Computed values

r2SCAN molecular dynamics gives the recoil ejection of HfF from the surface of F-bearing amorphous HfO2, rearranged (17.19 eV recoil of HfF as a whole along the outward surface normal, 2 Hf-O and 3 Hf-F bonds to the surface, Hf 1.90 Å below the highest atom, 1.19 nm² cell, 0 K, single trajectory, departing fragment = kicked atoms plus any ligands still attached, minus any atoms that broke away) (remark: a learned potential made the glass) a drag-back force on the escaping fragment at 168.64 fs of 1.16 eV/Å and a drag-back force on the escaping fragment at 215.41 fs of 0.38 eV/Å.